When sulfur incorporated on the oxygen sublattice (S_O) in C6H4CsNO3 in P2_1/c, #14 (site 4e at 0.3 0.07 0.97) is calculated with r²SCAN+rVV10 with HSE06 band edges, the no. of unpaired e⁻ (charge +1) is 1 and the no. of unpaired e⁻ (charge 0) is 0.00.
We ran r²SCAN with HSE06 band edges on potassium incorporated on the zirconium sublattice (K_Zr) in ferroelectric orthorhombic ZrO2 and found that its zero-phonon line (ZPL) for electron capture at q = -2 is 3.88 eV, its relaxation energy for electron capture in charge state -2 is 1.39 eV, its average phonon energy for electron capture in charge state -2 is 64 meV, its Huang–Rhys factor S (lower bound, electron capture, q = -2) is 21.8, its classical barrier for electron capture by multiphonon emission at a center of charge -2 is 1.12 eV and its PL peak position for radiative electron capture by the -2 charge state is 2.49 eV.
When a vacancy on the chlorine sublattice (V_Cl) in ErBi2O4Cl in P4/mmm, #123 (in the growth that favours it most) is calculated with r²SCAN with HSE06 band edges, the E_f(q = +1, E_F = E_VBM) is -1.91 eV and the E_f(q = 0, E_F = E_VBM) is 0.54 eV.
We ran r2SCAN on a neutral vacancy on the oxygen sublattice (V_O) in hardystonite (Ca2ZnSi2O7) (site 8f at 0.08 0.19 0.78, O-rich) and found that its E_f is 5.03 eV.
We ran r²SCAN with HSE06 band edges on nitrogen incorporated on the oxygen sublattice (N_O) in monoclinic Ba2BiTaO6 (site 8j at 0.03 0.27 0.31, in the growth that favours it most) (remark: The perfect crystal gains by a distortion that a defect or a carrier set off in another calculation, so it is probably unstable at 0 K, and these numbers are for the undistorted form) and found that its E_f(q = -1, E_F = E_VBM) is 4.18 eV.
We ran r2SCAN on a (010) slab of ordered Mg0.75Zn0.25O in Cm, #8 (top layer Mg3ZnO4, then Mg3ZnO4) and found that its surface energy per unit area is 1.45 J m-2.
When boron incorporated on the germanium sublattice neighboring a fluorine interstitial defect (B_Ge–F_i) in zinc-blende Si0.5Ge0.5 in F-43m, #216 (an ordered alloy) is calculated with r2SCAN (remark: B_Ge–F_i can rearrange into a lower defect; F_i can rearrange into a lower defect), the binding energy ((B_Ge–F_i)′′ formed from B_Ge′ + F_i′, isolated defects minus complex) is -0.29 eV.
We ran r2SCAN on a (010) slab of EuCuIn4 in Cmcm, #63 (top layer a half-occupied layer of In, then In) and found that its magnetization integrated within the sphere around each topmost Eu atom is 6.93 Bohr magnetons.
When NaAg2TcBr8 in P2/m, #10 is calculated with r²SCAN+rVV10, the cell volume per atom is 27.3 Å³ per atom.
We ran r²SCAN+rVV10 on SnSeS in Pmn2_1, #31 and found that its energy above the convex hull is 5 meV/atom, its cohesive energy E_c is 3.56 eV per atom, its density ρ is 5.13 g/cc and its DFT+SOC formation energy is -0.473 eV per atom.
We ran r2SCAN on a (01-12) slab of Ca2Hf7O16 in R-3, #148 (top layer O, then O and Hf) and found that its surface energy per unit area is 1.68 J m-2.
When a vacancy on the tin sublattice (V_Sn) in chalcopyrite CdSnP2 in I-42d, #122 is calculated with r²SCAN+rVV10 with HSE06 band edges, the ε(+2/+1) − E_v is 0.08 eV, the E_c − ε(+2/+1) is 1.12 eV, the ε(+1/0) − E_v is 0.30 eV and the E_c − ε(+1/0) is 0.90 eV.
We ran r²SCAN+rVV10 with HSE06 band edges on bromine incorporated on the selenium sublattice (Br_Se) in RbAgSe4 in P2_12_12_1, #19 (site 4a at 0.19 0.86 0.1, in the growth that favours it most) and found that its defect formation energy with E_F halfway between the VBM and CBM is 1.27 eV.
When magnesium incorporated on the hafnium sublattice neighboring a vacancy on the oxygen sublattice (Mg_Hf–V_O) in o-HfO2 in Pca2_1, #29 is calculated with r2SCAN, the binding energy ((Mg_Hf–V_O)^{×} formed from Mg_Hf′′ + V_O^{••}, isolated defects minus complex) is 1.52 eV, the binding energy ((Mg_Hf–V_O)′ formed from Mg_Hf′′ + V_O^{•}, isolated defects minus complex) is 0.81 eV, the binding energy ((Mg_Hf–V_O)′′ formed from Mg_Hf′′ + V_O^{×}, isolated defects minus complex) is 0.10 eV and the binding energy ((Mg_Hf–V_O)′′′′ formed from Mg_Hf′′ + V_O′′, isolated defects minus complex) is -0.48 eV.
We ran r2SCAN on a (100) slab of Ba3SiO5 in I4/mcm, #140 (top layer Ba, then 2 O, from the bulk band edges) and found that its CBM depth below vacuum is -0.65 eV.
We ran r2SCAN on a (100) slab of Ru2Ge3 in Pbcn, #60 (top layer a half-occupied layer of Ge, then Ge and 2 Ru and, on the other side, top layer a half-occupied layer of Ge, then Ge and Ru) and found that its averaged surface energy E_surf is 1.97 J m-2 and its average of the principal surface stresses (mean of both faces, tension positive) is 1.6 N/m.